First-principles data

At the r2SCAN+rVV10 level, ordered CdSe0.5S0.5 (#156) shows a D_calc of 5.23 g/cm3, a decomposition energy ΔEd (compound minus competing phases) of 7 meV per atom and a cohesive energy of 2.86 eV/atom.